Within BLYP, Zr2Cd intermetallic [I4/mmm, tetragonal] is found to have a DOS near E_F (about ±0.2 eV) of 0.902 states/eV per atom and a mean carrier speed at the Fermi energy of 3.261 10⁵ m/s.
Within PBEsol, ScIrCu intermetallic [Cmcm, orthorhombic] is found to have a V/N of 16 Å3/atom.
In3Al3N5Sb [Cm, monoclinic] was studied in r²SCAN, where its mass density equals 5.672 g/cm^3, its mean NN distance equals 2.040 Å, its cell parameter a equals 11.26 Å, its b-axis length equals 3.451 Å, its unit-cell parameter c equals 10.19 Å and its lattice parameter β (conventional cell) equals 114.2 °.
Within TPSSh, CuZn2As2O8 [P-1, triclinic] is found to have a net magnetization of 0.1 μ_B/atom.